Relaxed structures from a DFT study of B on Si's site next to Mg on Si's site in SiC (P63mc); 4H polytype

They can include metastable forms, forms that only their symmetry keeps from distorting, and reference structures, such as a clean host or a free molecule. Many lattices were held, and may come from another functional. Learned potentials proposed many of the starting structures, and made any amorphous part.

A supercell with the defect (1 B, 48 C, 1 Mg and 46 Si atoms, charge -1, net moment 2 μB), relaxed in r2SCAN:
96
Lattice="9.2337 5.3311 0 -9.2337 5.3311 0 0 5.3311 10.0772" pbc="T T T"
Si -4.617 2.681 0.006
Si 1.584 2.664 0.007
Si 0.015 5.312 0.003
Si 3.092 5.302 0
Si 6.118 5.33 0.017
Si -3.12 5.366 0.009
B -4.637 7.989 0.026
C -4.621 7.994 1.783
C -1.54 2.665 1.889
C 1.54 2.664 1.895
C -6.159 5.331 1.887
C -3.083 5.334 1.896
C -0.001 5.331 1.893
C 3.076 5.33 1.887
C 6.152 5.331 1.898
C 1.534 7.996 1.886
C 4.615 7.997 1.893
C -0.005 10.661 1.893
C -1.553 7.996 2.045
Si 0.001 1.774 2.519
Si -4.62 4.448 2.518
Si -1.544 4.447 2.517
Si 1.539 4.442 2.52
Si 4.613 4.409 2.487
Si -6.128 7.119 2.489
Si -3.094 7.131 2.51
Si -0.022 7.121 2.528
Si 3.071 7.104 2.513
Si 6.155 7.105 2.52
Si -1.544 9.754 2.536
Si 1.538 9.773 2.513
C -1.542 4.443 4.417
C 1.54 4.44 4.414
C -6.151 7.104 4.399
C -3.102 7.101 4.426
C 0.013 7.102 4.431
C 3.075 7.101 4.405
C 6.154 7.109 4.413
C -4.62 9.762 4.399
C -1.542 9.792 4.437
C 1.54 9.769 4.411
C 4.614 9.768 4.411
C -0.003 12.442 4.419
Si -3.086 5.334 5.037
Si 0.002 5.334 5.037
Si 3.082 5.327 5.037
Si -7.687 7.992 5.028
Si -4.622 7.992 5.04
Si -1.546 7.997 5.023
Si 1.542 7.993 5.044
Si 4.608 7.991 5.024
Si 7.687 7.999 5.049
Si -3.089 10.662 5.036
Si 0.002 10.662 5.036
Si 3.078 10.661 5.035
C -0.003 5.336 6.915
C -4.621 7.999 6.927
C -1.542 7.995 6.926
C 1.548 7.997 6.933
C 4.599 7.985 6.893
C -6.155 10.664 6.93
C -3.1 10.662 6.92
C 0.014 10.655 6.914
C 3.083 10.655 6.929
C 6.151 10.658 6.926
C 1.549 13.319 6.91
C -1.551 13.327 6.962
Si -1.538 11.516 7.541
Si -1.544 6.214 7.554
Si 1.537 6.22 7.561
Si -6.155 8.89 7.562
Si -3.082 8.89 7.556
Si 0.006 8.878 7.556
Si 3.094 8.874 7.585
Si 6.096 8.88 7.56
Si 1.545 11.547 7.554
Si -4.624 11.574 7.592
Si 4.614 11.555 7.557
Si 0.025 14.225 7.558
C 5.788 8.94 9.416
C -1.537 11.336 9.375
C 1.551 11.543 9.45
C 0.147 14.298 9.38
C -1.554 6.203 9.452
C 1.544 6.234 9.454
C 3.159 8.843 9.484
C -6.126 8.905 9.455
C -3.08 8.89 9.452
C 0.03 8.857 9.453
C 4.606 11.575 9.453
C -4.624 11.665 9.489
Si -1.535 7.995 10.075
Si -9.227 10.662 10.075
Si -6.133 10.7 10.073
Mg -1.603 13.345 10.052
Si 1.552 13.342 10.068

A supercell with the defect (1 B, 48 C, 1 Mg and 46 Si atoms, charge -1, net moment 2 μB), relaxed in HSE06:
96
Lattice="9.2337 5.3311 0 -9.2337 5.3311 0 0 5.3311 10.0772" pbc="T T T"
Si -4.617 2.684 0.004
Si 1.59 2.665 0.005
Si 0.03 5.307 0.008
Si 6.116 5.334 0.015
Si -3.134 5.362 0.016
B -4.642 7.985 0.026
C -4.621 7.993 1.779
C -1.54 2.665 1.888
C 1.54 2.664 1.895
C -6.159 5.331 1.888
C -3.084 5.333 1.899
C 0.001 5.331 1.896
C 3.077 5.33 1.887
C 6.153 5.33 1.897
C 1.534 7.995 1.885
C 4.616 7.998 1.893
C -0.005 10.659 1.892
C -1.555 7.991 2.051
Si 0.001 1.773 2.517
Si -4.621 4.446 2.52
Si -1.543 4.445 2.518
Si 1.542 4.441 2.521
Si 4.613 4.408 2.485
Si -6.129 7.119 2.488
Si -3.098 7.13 2.514
Si -0.019 7.12 2.531
Si 3.071 7.104 2.512
Si 6.155 7.104 2.519
Si -1.543 9.755 2.535
Si 1.538 9.772 2.513
C -1.541 4.443 4.418
C 1.541 4.44 4.415
C -6.151 7.104 4.399
C -3.103 7.1 4.427
C 0.014 7.102 4.432
C 3.075 7.101 4.405
C 6.154 7.108 4.412
C -4.62 9.761 4.398
C -1.542 9.791 4.436
C 1.541 9.769 4.41
C 4.613 9.768 4.412
C -0.003 12.442 4.419
Si -3.087 5.333 5.038
Si 0.003 5.334 5.038
Si 3.082 5.328 5.037
Si -7.687 7.992 5.028
Si -4.623 7.993 5.041
Si -1.546 7.996 5.021
Si 1.543 7.993 5.045
Si 4.607 7.991 5.023
Si 7.687 7.998 5.048
Si -3.09 10.661 5.033
Si 0.003 10.662 5.034
Si 3.078 10.661 5.035
C -0.003 5.336 6.915
C -4.621 8 6.929
C -1.542 7.996 6.926
C 1.549 7.998 6.933
C 4.599 7.986 6.892
C -6.154 10.666 6.931
C -3.101 10.663 6.92
C 0.015 10.655 6.913
C 3.083 10.655 6.93
C 6.15 10.659 6.927
C 1.548 13.32 6.91
C -1.551 13.329 6.963
Si -1.538 11.519 7.525
Si -1.544 6.215 7.554
Si 1.537 6.221 7.562
Si -6.156 8.891 7.563
Si -3.082 8.89 7.554
Si 0.006 8.879 7.554
Si 3.095 8.875 7.587
Si 6.094 8.882 7.557
Si 1.545 11.549 7.554
Si -4.625 11.576 7.593
Si 4.614 11.557 7.558
Si 0.025 14.228 7.56
C 5.777 8.942 9.416
C -1.537 11.314 9.37
C 0.141 14.293 9.38
C -1.554 6.202 9.452
C 1.544 6.237 9.454
C 3.167 8.844 9.487
C -6.126 8.908 9.456
C -3.077 8.895 9.451
C 0.031 8.859 9.452
C 1.554 11.544 9.45
C 4.606 11.581 9.453
C -4.625 11.672 9.493
Si -1.533 7.994 10.074
Si 3.097 10.633 10.075
Si -9.222 10.66 10.07
Si -6.135 10.701 10.073
Si 1.552 13.344 10.065
Mg -1.604 13.353 10.059

A supercell with the defect (1 B, 48 C, 1 Mg and 46 Si atoms, charge -1, net moment 2 μB), relaxed in PBEsol:
96
Lattice="9.2337 5.3311 0 -9.2337 5.3311 0 0 5.3311 10.0772" pbc="T T T"
Si 0.003 0.004 0.001
Si -4.615 2.681 0.007
Si 1.584 2.663 0.009
Si 0.008 5.314 0
Si 3.093 5.299 0
Si 6.118 5.32 0.016
Si -3.117 5.37 0.004
B -4.638 7.986 0.029
C -4.621 7.994 1.768
C -1.54 2.666 1.888
C 1.54 2.664 1.896
C -6.159 5.331 1.887
C -3.083 5.335 1.894
C -0.001 5.332 1.893
C 3.077 5.329 1.888
C 6.152 5.331 1.898
C 1.535 7.995 1.887
C 4.616 7.997 1.894
C -0.006 10.662 1.895
C -1.552 8 2.047
Si 0 1.776 2.521
Si -4.619 4.448 2.517
Si -1.545 4.448 2.516
Si 1.539 4.443 2.519
Si 4.613 4.406 2.486
Si -6.127 7.119 2.488
Si -3.098 7.132 2.507
Si -0.021 7.12 2.528
Si 3.071 7.104 2.513
Si 6.155 7.105 2.519
Si -1.545 9.758 2.539
Si 1.538 9.773 2.514
C -1.541 4.443 4.416
C 1.541 4.44 4.414
C -6.15 7.103 4.397
C -3.103 7.101 4.422
C 0.014 7.103 4.43
C 3.075 7.1 4.405
C 6.154 7.109 4.412
C -4.62 9.761 4.396
C -1.542 9.794 4.439
C 1.54 9.769 4.41
C 4.614 9.768 4.41
C -0.003 12.443 4.42
Si -3.086 5.333 5.037
Si 0.002 5.334 5.036
Si 3.082 5.327 5.037
Si -7.687 7.992 5.026
Si -4.622 7.992 5.041
Si -1.546 7.998 5.019
Si 1.543 7.993 5.046
Si 4.609 7.991 5.022
Si 7.686 8 5.05
Si -3.091 10.663 5.036
Si 0.002 10.663 5.038
Si 3.079 10.66 5.035
C -0.004 5.336 6.915
C -4.622 7.998 6.928
C -1.542 7.996 6.924
C 1.548 7.998 6.935
C 4.599 7.984 6.89
C -6.155 10.664 6.931
C -3.104 10.664 6.92
C 0.015 10.656 6.915
C 3.084 10.653 6.93
C 6.152 10.658 6.926
C 1.549 13.318 6.909
C -1.553 13.327 6.96
Si -1.54 11.516 7.546
Si -1.545 6.215 7.554
Si 1.537 6.219 7.561
Si -6.156 8.89 7.562
Si -3.082 8.891 7.556
Si 0.005 8.88 7.557
Si 3.097 8.872 7.588
Si 6.093 8.88 7.568
Si 1.545 11.546 7.555
Si -4.624 11.575 7.595
Si 4.616 11.553 7.558
Si 0.023 14.224 7.554
C 5.778 8.933 9.42
C -1.539 11.345 9.376
C 0.154 14.303 9.378
C -1.557 6.203 9.452
C 1.545 6.232 9.454
C 3.172 8.833 9.489
C -6.125 8.906 9.456
C -3.082 8.892 9.452
C 0.034 8.856 9.454
C 1.553 11.54 9.45
C 4.607 11.573 9.453
C -4.626 11.679 9.493
Mg -1.606 13.344 10.049
Si -1.536 7.997 10.074
Si -6.132 10.701 10.074
Si 1.555 13.338 10.071

A supercell with the defect (1 B, 48 C, 1 Mg and 46 Si atoms, charge -1, net moment 2 μB), relaxed in RPBE:
96
Lattice="9.2337 5.3311 0 -9.2337 5.3311 0 0 5.3311 10.0772" pbc="T T T"
Si 0.003 0.003 0.001
Si -4.616 2.681 0.007
Si 1.583 2.663 0.008
Si 0.01 5.314 0
Si 3.093 5.299 0
Si 6.119 5.323 0.016
Si -3.118 5.369 0.004
B -4.638 7.987 0.028
C -4.621 7.994 1.77
C -1.54 2.666 1.888
C 1.54 2.664 1.896
C -6.159 5.331 1.887
C -3.083 5.335 1.894
C -0.001 5.332 1.893
C 3.077 5.329 1.888
C 6.153 5.33 1.899
C 1.535 7.995 1.887
C 4.616 7.997 1.894
C -0.006 10.662 1.895
C -1.552 7.999 2.045
Si 0 1.776 2.521
Si -4.619 4.448 2.517
Si -1.544 4.448 2.517
Si 1.539 4.443 2.519
Si 4.613 4.406 2.486
Si -6.127 7.119 2.489
Si -3.097 7.132 2.508
Si -0.021 7.12 2.528
Si 3.071 7.104 2.513
Si 6.155 7.105 2.52
Si -1.545 9.757 2.539
Si 1.538 9.773 2.514
C -1.542 4.443 4.416
C 1.541 4.44 4.414
C -6.151 7.104 4.397
C -3.103 7.101 4.423
C 0.014 7.103 4.43
C 3.075 7.101 4.405
C 6.154 7.109 4.412
C -4.62 9.761 4.396
C -1.542 9.794 4.438
C 1.54 9.769 4.41
C 4.614 9.768 4.41
C -0.004 12.443 4.42
Si -3.086 5.333 5.037
Si 0.002 5.334 5.036
Si 3.082 5.327 5.037
Si -7.687 7.992 5.026
Si -4.622 7.992 5.041
Si -1.546 7.997 5.019
Si 1.543 7.993 5.045
Si 4.609 7.991 5.022
Si -3.09 10.663 5.036
Si 0.003 10.663 5.037
Si 3.079 10.66 5.035
Si 7.686 7.999 5.05
C -0.004 5.336 6.915
C -4.622 7.998 6.928
C -1.542 7.996 6.925
C 1.548 7.998 6.935
C 4.599 7.984 6.891
C -6.155 10.664 6.931
C -3.103 10.663 6.92
C 0.015 10.656 6.915
C 3.083 10.653 6.93
C 6.152 10.658 6.926
C 1.549 13.318 6.909
C -1.552 13.328 6.962
Si -1.54 11.516 7.545
Si -1.544 6.215 7.554
Si 1.537 6.219 7.561
Si -6.155 8.89 7.562
Si -3.081 8.891 7.556
Si 0.005 8.88 7.557
Si 3.096 8.873 7.588
Si 6.094 8.88 7.566
Si 1.545 11.546 7.555
Si -4.624 11.574 7.594
Si 4.616 11.553 7.558
Si 0.023 14.224 7.554
C 5.781 8.935 9.419
C -1.538 11.345 9.376
C 0.152 14.301 9.379
C -1.556 6.203 9.452
C 1.544 6.232 9.454
C 3.169 8.835 9.488
C -6.125 8.906 9.455
C -3.082 8.892 9.452
C 0.033 8.856 9.454
C 1.552 11.541 9.45
C 4.606 11.574 9.453
C -4.625 11.677 9.493
Mg -1.607 13.346 10.049
Si -1.536 7.996 10.074
Si -6.132 10.7 10.073
Si 1.555 13.338 10.07
